First-principles data

Within r2SCAN, W$_3$Re$_2$B$_4$C$_3$ in P3m1, trigonal is found to have an enthalpy of formation of -0.3 eV per atom. intermetallic Li$_3$Al$_4$ in P-4m2, tetragonal was studied in r2SCAN, where its enthalpy of formation equals -0.1 eV per atom. molybdenum aluminum boride (MoAlB$_4$) in P6/mmm, hexagonal was studied in r2SCAN, where its enthalpy of formation equals -0.2 eV per atom. LaBN$_2$ in P2$_1$, monoclinic was studied in r2SCAN, where its enthalpy of formation equals -1.5 eV per atom. LaSBr in P21/c was studied in r2SCAN, where its enthalpy of formation equals -2.4 eV per atom. beta-lutetium disilicate was studied in r2SCAN, where its enthalpy of formation equals -3.5 eV per atom. Within r²SCAN+rVV10, gallium(II) oxide in Pnnm, orthorhombic is found to have an enthalpy of formation of -1.8 eV per atom. barium antimonide (Ba$_4$Sb$_3$) in I-43d, cubic was studied in r²SCAN+rVV10, where its enthalpy of formation equals -1.3 eV per atom. Within PBEsol, lithium platinum hydride (Li$_2$Pt$_2$H$_3$) in Pmmm, orthorhombic is found to have an enthalpy of formation of -0.5 eV per atom. Within PBE, LiBeB2N3 in C2 is found to have an enthalpy of formation of -1.1 eV per atom. intermetallic Sr$_2$Pr$_5$Pt$_7$ in Cmcm, orthorhombic was studied in r²SCAN+rVV10, where its enthalpy of formation equals -1.1 eV per atom. intermetallic ReBe$_2$ in P6$_3$/mmc, hexagonal was studied in r2SCAN, where its enthalpy of formation equals -0.4 eV per atom. Within HSE06+D3, HgAs2 in P63/mmc is found to have an enthalpy of formation of 0.1 eV per atom. Within rev-vdW-DF2, rubidium triiodide in C2/m, monoclinic is found to have an enthalpy of formation of -0.8 eV per atom. Experimentally, RbI3 (orthorhombic, Pnma) has a formation enthalpy of -345 kJ/mol, or -0.894 eV/atom. TaAs in P-6m2 was studied in r2SCAN, where its enthalpy of formation equals -0.6 eV per atom. orthorhombic strontium bismuth tantalum oxide in Cmc2$_1$, orthorhombic was studied in r2SCAN, where its enthalpy of formation equals -2.6 eV per atom. Within r²SCAN+rVV10, strontium bismuth iodide (Sr$_3$Bi$_4$I$_2$) in I4/mmm, tetragonal is found to have an enthalpy of formation of -1.1 eV per atom. Within r²SCAN+rVV10, YBr$_4$O(ClO$_2$) in P-1, triclinic is found to have an enthalpy of formation of -1.0 eV per atom. Within r2SCAN, LaPd2Ge2 in I4/mmm is found to have an enthalpy of formation of -0.9 eV per atom. Within r2SCAN, B19′ ZrCu is found to have an enthalpy of formation of -0.1 eV per atom. α-LaS2 in P21/c was studied in r2SCAN, where its enthalpy of formation equals -2.1 eV per atom. When LaS2 (phase not stated) is measured, the formation enthalpy is -656 kJ/mol (298 K). CuGeI$_3$ in P6$_3$22, hexagonal was studied in r²SCAN+rVV10, where its enthalpy of formation equals -0.1 eV per atom. Within r2SCAN, intermetallic RhZnAl in I4mm, tetragonal is found to have an enthalpy of formation of -0.6 eV per atom. Within r2SCAN, Cr3NiH4 in P4/mmm (no spin) is found to have an enthalpy of formation of 0.3 eV per atom. calcium lead titanium oxide (CaPbTi$_2$O$_6$) in Pc, monoclinic was studied in r²SCAN+rVV10, where its enthalpy of formation equals -3.0 eV per atom. sodium palladium sulfide (NaPd$_2$S$_3$) in P-3m1, trigonal was studied in r²SCAN+rVV10, where its enthalpy of formation equals -0.6 eV per atom. Within r2SCAN, palladium indium telluride (PdIn$_2$Te$_3$) in R-3m, rhombohedral is found to have an enthalpy of formation of -0.3 eV per atom. Within rev-vdW-DF2, BiRhTe in P213 is found to have an enthalpy of formation of -0.3 eV per atom. NdLuO$_2$Br$_2$ in P4mm, tetragonal was studied in r²SCAN+rVV10, where its enthalpy of formation equals -3.2 eV per atom. Within r2SCAN, SrNi2Ge in P63/mmc is found to have an enthalpy of formation of -0.4 eV per atom. MgAgZn in Imma was studied in r2SCAN, where its enthalpy of formation equals -0.2 eV per atom. Within r²SCAN+D4, mercury zirconium oxide (HgZrO$_3$) in C2/m, monoclinic is found to have an enthalpy of formation of -2.4 eV per atom.